trigonal BeZnSeTe (P3m1, No. 156)
functional: TPSSh
calculated band gap: 2.23 eV

tetragonal Fe₅Co₄ (I4/mmm, No. 139), (110) face, 5.9 Å thick layer
functional: DFT-PBEsol
magnetic moment: 2.26 μB per atom

Hf3TiNb2CoSb2 (Amm2)
functional: r2SCAN+rVV10
density of states within about 0.4 eV of the Fermi level: 0.596 states/eV per atom
energy of mixing from Hf3Ti3CoSb2 and Hf3Nb3CoSb2 in the P-62m structure: -2.956 meV/atom

trigonal Hf₅S₃Se₅Te₂ (P3m1, No. 156), neutral selenium-on-sulfur antisite (site 3 of 3), 45-atom supercell
functional: r2SCAN+D3(BJ)
density of states within about 0.4 eV of the Fermi level: 0.197 states/eV per atom

monoclinic Ga₇P₂As₄Sb (Cm, No. 8), neutral gallium-on-arsenic antisite (site 4 of 4), 42-atom supercell, elemental reference states
functional: hybrid DFT (HSE06)
remark: doubtful: it includes the strain energy of another functional's geometry
formation energy: 2.57 eV

orthorhombic RuAl₆ (Cmcm, No. 63), iron incorporated on the ruthenium sublattice, sublattice concentration 1/4
functional: DFT (r2SCAN)
substitution energy: 1.56 eV

AcPtI, Br substituting for I in a sheet, 12.5% Br
functional: hybrid DFT (HSE06)
remark: doubtful: differences from other cells or methods may come from unequal k-meshes, smearings or other settings
height between the outermost atoms: 8.399 Å
change in area per atom: -0.737 %

cubic Cr₃Ni (Pm-3n, No. 223), gold incorporated on the nickel sublattice, sublattice concentration 1/8
functional: optB88-vdW
remark: doubtful: it includes the strain energy of another functional's geometry
substitution energy: 1.11 eV